* Rb₂Cu₂PuS₄ (C2/m): r2SCAN centroid of the occupied Pu 5f PDOS (E_VBM = 0) -1.43 eV, S 3p electron count per atom (filled states) 4.8, centroid of the occupied S 3p PDOS (E_VBM = 0) -3.05 eV
* Tl4Au6S5 (P31m): r²SCAN+rVV10 centroid of the occupied S 3p PDOS (E_VBM = 0) -3.07 eV